DFT results

When a surface Ta atom (bonded to 10 Ta, and to 2 C and Hf of the adsorbate; 0.1 Å above the adsorbate-free surface's top heavy atom) beside intact adsorbed HfCp(NMe2)3 on adsorbate-free Ta (110) facet (coverage 0.81 per nm²) is calculated with r²SCAN+rVV10 (remark: partly dissociated, with a bond stretched by over 18%), the shortest bond length Ta-Ta is 2.80 Å, the longest bond length Ta-Ta is 3.37 Å, the shortest bond length Ta-C (to the adsorbate) is 2.43 Å, the longest bond length Ta-C (to the adsorbate) is 2.45 Å and the bond length Ta-Hf (to the adsorbate) is 3.01 Å.